DFT results

Task: estimate the r2SCAN+rVV10 with HSE06 band edges result for monolayer ZrSe3 on Nb2CS2 (remark: this method failed a lab check: a barrier's change between two contacts, against spectra).
Answer: n-type barrier height 0.876 eV and p-type barrier height 0.348 eV

Task: estimate the r²SCAN result for the YZnGe(11-28) surface (#194).
Answer: workfunction 3.87 eV

Task: estimate the r2SCAN+rVV10 with HSE06 band edges result for Cr(110) on CaF₂(111) (fluorite type).
Answer: n-type barrier height 2.83 eV

Task: estimate the r2SCAN+rVV10 with HSE06 band edges result for MnTiO₃(01-12) (R-3)/SiO₂(10-10) (P3₂21).
Answer: hole barrier from MnTiO₃ into SiO₂ 2.63 eV and electron barrier from SiO₂ into MnTiO₃ -1.87 eV

Task: estimate the r2SCAN+rVV10 result for the Ga₂AsP(100) (P-4m2) [zincblende (110)]/GaAs(110) (F-43m) interface.
Answer: work of separation 1.87 J m-2, shortest interatomic distance across the interface 2.37 Å and interface dipole potential step ΔV 0.0512 eV

Task: estimate the r2SCAN+rVV10 result for R-3 Y6WO12(10-11) on P63mc BeO(11-20).
Answer: work of separation 1.48 J m-2, shortest interatomic distance across the interface 1.62 Å and interface dipole potential step ΔV -0.742 eV

Q: What does r2SCAN+rVV10 with HSE06 band edges give for Ag(111) (Fm-3m) on top of ZnWO₄(010) (P2/c) (remark: this method failed a lab check: a barrier's change between two metals on one substrate)?
A: The n-type barrier height is 0.595 eV and the p-type barrier height is 3.75 eV.

Task: estimate the r2SCAN+rVV10 with HSE06 band edges result for Ta₂Se₃(10-1) (P2₁/m) on top of InVO₄(001) (Cmcm) (remark: this method failed a lab check: a barrier's change between two metals on one substrate).
Answer: n-type barrier height 1.94 eV and p-type barrier height 2.71 eV

Q: What does r2SCAN+rVV10 give for R-3m Ca2PI(0001) on P42/nmc HfO2(101)?
A: The work of separation is 0.183 J m-2, the shortest interatomic distance across the interface is 3.16 Å and the interface dipole potential step ΔV is -0.462 eV.

Task: estimate the r²SCAN result for La₃BiO₆ (#206).
Answer: first-step mass gain due to Al uptake 3.7 %

Q: What does r2SCAN+rVV10 give for the Ta₂B(001) (I4/mcm)/MnPd(001) (P4/mmm) interface?
A: The work of separation is 3.89 J m-2, the shortest interatomic distance across the interface is 2.68 Å and the contact potential is 0.713 eV.

Task: estimate the r2SCAN+rVV10 result for Pm-3m LuPd(110) on Fm-3m Co(100), fit 4.
Answer: work of separation 3.23 J m-2, shortest interatomic distance across the interface 2.63 Å and contact potential -0.866 eV

Task: estimate the r2SCAN+rVV10 with HSE06 band edges result for GeSe(100) (Pnma)/GaN(110) (F-43m).
Answer: hole barrier from GeSe into GaN 1.32 eV and electron barrier from GaN into GeSe -0.347 eV

Q: What does r²SCAN give for CoSi₂/InAs(110)?
A: The interfacial energy is 1.41 J m-2.

Q: What does r2SCAN+rVV10 give for the Cu₂ZnSiTe₄(001) (I-42m)/BaSnO₃(100) (Pm-3m) interface?
A: The work of separation is 0.908 J m-2, the shortest interatomic distance across the interface is 1.94 Å and the interface dipole potential step ΔV is -0.476 eV.

Task: estimate the r2SCAN+rVV10 with HSE06 band edges result for Zr₃GeO₈(001) (I-42m)/HfGeO₄(001) (I4₁/a).
Answer: hole barrier from Zr₃GeO₈ into HfGeO₄ 0.315 eV and electron barrier from HfGeO₄ into Zr₃GeO₈ -0.212 eV

Q: What does r2SCAN+rVV10 with HSE06 band edges give for MoTe₂(001) (P2₁/m) on top of LuVO₄(100) (I4₁/amd), fit 2 (remark: this method failed a lab check: a barrier's change between two metals on one substrate)?
A: The n-type barrier height is 0.685 eV and the p-type barrier height is 3.74 eV.

Q: What does r2SCAN+rVV10 give for the MoP₂(111) (Cmc2₁)/CaB₂O₄(001) (Pbcn) interface (remark: this method failed a lab check: work of separation)?
A: The work of separation is 0.549 J m-2.

Task: estimate the r2SCAN+rVV10 result for P63/mmc Ta2AlC(0001) on P21/c Pt5Se4(001).
Answer: work of separation 3.06 J m-2, shortest interatomic distance across the interface 2.51 Å and contact potential -0.203 eV

Q: What does r2SCAN+rVV10 give for the CdP₂(100) (Pna2₁)/Cu₂CdSnS₄(103) (I-42m) interface?
A: The work of separation is 0.741 J m-2, the shortest interatomic distance across the interface is 2.16 Å and the interface dipole potential step ΔV is -0.807 eV.

Q: What does r2SCAN+rVV10 give for Im-3m Mo(110) on Pca21 HfO2(110), fit 3?
A: The shortest interatomic distance across the interface is 2.06 Å and the interface dipole potential step ΔV is 1.70 eV.

Q: What does r²SCAN give for Hg in Ag at 550 K?
A: The Gibbs free energy of grain boundary segregation is -0.143 eV, the strongest segregation energy is -0.223 eV and the volume misfit of the solute atom is 4.00 Å³.

Task: estimate the r2SCAN+rVV10 with HSE06 band edges result for P-3m1 Ti2O(0001) on P-3m1 AgScSe2(0001) (remark: this method failed a lab check: a barrier's change between two metals on one substrate).
Answer: n-type barrier height 0.195 eV and p-type barrier height 1.16 eV

Q: What does r2SCAN+rVV10 with HSE06 band edges give for Ta(110) (Im-3m) on top of AlF₃(10-14) (R-3c), fit 2 (remark: this method failed a lab check: a barrier's change between two metals on one substrate)?
A: The n-type barrier height is 3.67 eV and the p-type barrier height is 7.08 eV.